Computed values

HSE06 gives Fe-doped polar orthorhombic HfO2 (Pca2₁) with Fe on 6.25% of cation sites and charge-compensating vacancies on 1.56% of O sites (σ = 0, single SQS configuration, Hf30Fe2O63) (remark: not checked against measurements) a computed band-gap energy (counting any defect levels) of 3.74 eV.

r²SCAN gives polar orthorhombic (Pca21) HfO2 with Si on 6.25% of the cation sites ((111) growth plane, -2% biaxial strain, disorder represented by a single quasi-random Hf30Si2O64 supercell) (remark: not checked against measurements) a computed band-gap energy (counting any defect levels) of 4.97 eV.

LDA predicts that Mg-substituted wurtzite ZnO (50% cation-site substitution) ((0001) growth plane, -3% biaxial strain, disorder represented by a single quasi-random Zn24Mg24O48 supercell) (remark: the same calculation in HSE06 missed its lab check) has a computed band-gap energy (counting any defect levels) of 1.95 eV.

PBEsol predicts that Bi-doped polar orthorhombic ZrO2 (Pca2₁) with Bi on 12.5% of cation sites and charge-compensating vacancies on 3.12% of O sites (σ = 0, single SQS configuration, Zr28Bi4O62) (remark: not checked against measurements) has a computed band-gap energy (counting any defect levels) of 2.47 eV.

r²SCAN+rVV10 gives non-centrosymmetric orthorhombic ZrO2 (Pca2_1) with a cation-site Y fraction of 12.5%, a compensating O-site vacancy fraction of 3.12% and dopant clustering on adjacent sites (relaxed lattice, Zr28Y4O62 simulation cell) (remark: not checked against measurements; the polar phase is strongly distorted) a computed band-gap energy (counting any defect levels) of 4.24 eV.

HSE06 on r²SCAN+rVV10 geometries predicts that anatase TiO2 ((101) film at 0% biaxial strain, space group I41/amd) (remark: not checked against measurements) has a computed band-gap energy of 3.69 eV.

HSE06 on r²SCAN+rVV10 geometries predicts that magnesium- and hafnium-codoped wurtzite AlN, with 4.17% and 4.17% of cation sites occupied, respectively (stress-free, one Al44Mg2Hf2N48 SQS, homogeneous ferroelectric reversal along the path through the layered-hexagonal nonpolar reference) has a computed band-gap energy (at the transition state) of 4.28 eV.

HSE06 on r²SCAN+rVV10 geometries gives ZB GaN containing 16.7% lutetium (cation basis) (σ = 0, single SQS configuration, Ga40Lu8N48) (remark: this method missed its lab check) a computed band-gap energy (counting any defect levels) of 3.20 eV.

HSE06 on r²SCAN+rVV10 geometries predicts that Hf0.5Zr0.5O2:Dy (6.25 cat%) in the monoclinic P21/c phase with compensating V_O on 1.56% of sites (σ = 0, single SQS configuration, Hf15Zr15Dy2O63) (remark: not checked against measurements; 4f levels left out) has a computed band-gap energy (counting any defect levels) of 5.26 eV.

r²SCAN+rVV10 predicts that magnesium- and zirconium-codoped wurtzite GaN, with 8.33% and 8.33% of cation sites occupied, respectively (σ = 0, single SQS configuration, Ga40Mg4Zr4N48) (remark: the same calculation in HSE06 missed its lab check) has a computed band-gap energy (counting any defect levels) of 2.29 eV.

HSE06 predicts that wurtzite ZnO with Hf on 2.08% of the cation sites and compensating vacancies on 2.08% of the cation sites (stress-free, one quasi-random Zn46HfO48 cell) (remark: this method missed its lab check) has a computed band-gap energy (counting any defect levels) of 2.27 eV.

HSE06 on r²SCAN+rVV10 geometries gives calcium- and silicon-codoped wurtzite AlN, with 8.33% and 8.33% of cation sites occupied, respectively (stress-free, one Al40Ca4Si4N48 SQS, homogeneous ferroelectric reversal along the path through the layered-hexagonal nonpolar reference) a computed band-gap energy (at the transition state) of 4.10 eV.

HSE06 on r²SCAN+rVV10 geometries predicts that calcium- and hafnium-codoped wurtzite AlN, with 16.7% and 16.7% of cation sites occupied, respectively ((0001) growth plane, +3% biaxial strain, disorder represented by a single quasi-random Al32Ca8Hf8N48 supercell) (remark: this method missed its lab check) has a computed band-gap energy (counting any defect levels) of 2.83 eV.

HSE06 on r²SCAN+rVV10 geometries predicts that polar orthorhombic (Pca21) HfO2 with Ti on 6.25% of the cation sites ((111) epitaxial film, biaxial strain of 0%, alloy modelled by one Hf30Ti2O64 SQS, spatially uniform switching by oxygen transit through the metal planes, via Pbcm) has a computed band-gap energy (at the transition state) of 4.71 eV.

HSE06 on r²SCAN+rVV10 geometries gives the 180-degree domain wall lying in (100) in ferroelectric Pca21 HfO2 (with the tetragonal pattern reversed and the polar layers in register, at -3% biaxial strain across the polar axis) (remark: not checked against measurements) a computed band-gap energy (of a single domain, on the supercell's k-mesh) of 6.04 eV, a computed band-gap energy (with the walls, on the supercell's k-mesh) of 5.87 eV, a VBM energy measured from the VBM of a single domain of 0.07 eV and a conduction-band edge shift relative to a single domain of -0.10 eV.

DD-PBE0 on r²SCAN+rVV10 geometries predicts that N-doped anatase TiO2 with 1 N on the O sublattice and 1 H at interstitial sites per 8 f.u. (lowest-energy configuration found, relaxed to zero stress, space group Cm) (remark: not checked against measurements) has a computed band-gap energy of 3.23 eV.

DD-PBE0 on r²SCAN+rVV10 geometries gives NaTaO3 crystallized in a perovskite lattice (epitaxial (001) film, in-plane biaxial strain of -2%, orthorhombic Pnma) (remark: not checked against measurements) a computed band-gap energy of 4.48 eV.

r²SCAN+rVV10 predicts that monoclinic (P21/c) Hf0.5Zr0.5O2 with Si on 6.25% of the cation sites (clamped to the polar phase's (111) plane at -3% biaxial strain, in its own lowest orientation, one quasi-random Hf15Zr15Si2O64 cell) (remark: not checked against measurements; the monoclinic phase is strongly distorted) has a computed band-gap energy (counting any defect levels) of 4.57 eV.

r²SCAN predicts that Al/Ta co-doped tetragonal Hf0.5Zr0.5O2 (P42/nmc) with 3.12% Al and 3.12% Ta on the cation sites (σ = 0, single SQS configuration, Hf15Zr15AlTaO64) (remark: not checked against measurements) has a computed band-gap energy (counting any defect levels) of 4.37 eV.

r²SCAN+rVV10 predicts that the 180° domain wall on (100) in polar orthorhombic (Pca21) ZrO2 (with the tetragonal pattern kept and the polar layers in register) (remark: not checked against measurements) has a computed band-gap energy (of a single domain, on the supercell's k-mesh) of 4.40 eV, a computed band-gap energy (with the walls, on the supercell's k-mesh) of 4.33 eV, a VBM energy measured from the VBM of a single domain of 0.02 eV and a conduction-band edge shift relative to a single domain of -0.05 eV.

LDA predicts that B1-phase Al0.75Sc0.25N with B occupying 12.5% of cation sites (σ = 0, single SQS configuration, Al30Sc12B6N48) (remark: the same calculation in HSE06 missed its lab check) has a computed band-gap energy (counting any defect levels) of 1.81 eV.

HSE06 on r²SCAN+rVV10 geometries predicts that t-ZrO2:Y (P42/nmc) with 6.25% Y on the cation sublattice and 1.56% charge-compensating V_O on the O sublattice (in-plane lattice fixed to the polar phase's (001) plane at -2% biaxial strain, most stable orientation of this phase, one Zr30Y2O63 special quasirandom structure) (remark: not checked against measurements) has a computed band-gap energy (counting any defect levels) of 5.59 eV.

HSE06 on r²SCAN+rVV10 geometries gives t-Hf0.5Zr0.5O2:Be (P42/nmc) with 9.38% Be on the cation sublattice and 4.69% charge-compensating V_O on the O sublattice (σ = 0, single SQS configuration, Zr15Hf14Be3O61) (remark: not checked against measurements) a computed band-gap energy (counting any defect levels) of 5.41 eV.

HSE06 on r²SCAN+rVV10 geometries predicts that Gd-substituted wurtzite Al0.83Sc0.17N (16.7% cation-site substitution) (stress-free, one Al32Sc8Gd8N48 SQS, homogeneous ferroelectric reversal along the path through the layered-hexagonal nonpolar reference) (remark: 4f levels left out) has a computed band-gap energy (at the transition state) of 2.41 eV.